Calculated properties

HSE06-D3(BJ)//r2SCAN+rVV10 predicts that the reaction O-[C5H13O2Si]* + Hf(MeCp)2Me(OMe) → O-Hf(MeCp)2(OMe)* + [C5H13O2Si]Me (Hf(MeCp)2Me(OMe) = methoxo(methyl)bis(methylcyclopentadienyl)hafnium) at a full inhibitor layer of trimethoxy(propyl)silane (bound by Si(nPr)(OMe)3 + H* → SiC5H13O2* + CH4O; 2.8 per nm²), less one molecule per cell, on a-SiO2 with an OH site density of 4.1 sites/nm² (1.45 nm² supercell) (remark: not checked against measurements; a spectator ligand has slipped on or left its metal; one patch of a glass that a learned potential made; the slab has a lower form) has a reaction energy with the products still adsorbed, referenced to the separated reactants of 0.33 eV.
optB88-vdW//rev-vdW-DF2 gives the reaction EtCpH* → (EtCp)* + H* on Ru(0001) (EtCpH: 1-ethylcyclopentadiene) (remark: not checked against measurements) a ΔE_rxn (species adsorbed separately) of -0.66 eV.